compound & symmetry & system & method & remark & result & experiment \\
\hline
GaAuIn$_{2}$P$_{4}$ & No. 25 & ε$_{biax}$ = +2.4% in the (100) plane & DFT-LDA & - & average DOS within approximately ±0.2 eV of the Fermi level 0.390 states/eV per atom & - \\
TiSnS4 & - & sheet, -2.4% biaxial strain in its plane & GGA-PBE & - & average DOS within approximately ±0.2 eV of the Fermi level 0.142 states/eV per atom; strain-induced change in total energy 12.30 meV per atom; avg. in-plane σ$_{2D}$ (tension > 0) -2.195 N/m & - \\
FeNiB & Ima2 & +1.2% uniaxial strain along [010] & DFT-LDA & - & average DOS within approximately ±0.2 eV of the Fermi level 0.781 states/eV per atom; spin polarization near the Fermi level -41.85 %; largest atomic spin magnetic moment 2.077 μB & - \\
InGaAl2O6 & Cm & +3% biaxial strain in the (010) plane & GGA-PBE & - & m$_{h}$* (harmonic average over directions) 3.872 m_0 & - \\
NaCl-type HoSb & - & in the HoBi lattice & r2SCAN meta-GGA & - & total magnetic moment per atom 1.97 μB per atom & - \\
Sn$_{2}$LaNaO$_{6}$ & No. 121 & - & SevenNet-l3i5 (machine-learned potential) & without LO-TO splitting & highest Γ-point phonon frequency 719 cm⁻¹ & - \\
Al$_{3}$In$_{2}$NP$_{4}$ & No. 8 & ε$_{biax}$ = -1% in the (010) plane & GGA-PBEsol & - & m$_{h}$* (harmonic average over directions) 0.428 m_0; strain-induced change in total energy 2.325 meV per atom; mean in-plane stress (negative in compression) -1.832 GPa & - \\
InAlO3 & Cm & +2% biaxial strain in the (010) plane & GGA-PBEsol & - & calculated direct band gap 1.692 eV & - \\
PbGeCO & No. 160 & - & GGA-PBEsol & - & average volume per atom 15.8 Å³ per atom & - \\
CSi$_{3}$ & No. 115 & - & PET-OMat-S (machine-learned potential) & - & average volume per atom 14.9 Å³ per atom & - \\
PtPd2NiSi4 & Pm & +1.5% uniaxial strain along [010] & GGA-PBE & - & average DOS within approximately ±0.2 eV of the Fermi level 0.289 states/eV per atom; strain-induced change in total energy 0.866 meV per atom; uniaxial stress (+ tensile, − compressive) 1.487 GPa & - \\
T-CuLa$_{2}$O$_{4}$ & No. 139 & - & r2SCAN meta-GGA & - & volumetric mass density 7.147 g/cm3; average nearest-neighbour interatomic distance 2.137 Å; length of lattice vector a 3.780 Å; c lattice constant 13.18 Å; mean bond length between the Cu site and its 4 nearest neighbours 1.890 Å & a = 3.81, c = 13.18 Å (tetragonal); CuLa2O4 (Cmce): density = 7.03 g/cm³ (single crystal, annealed in N2) \\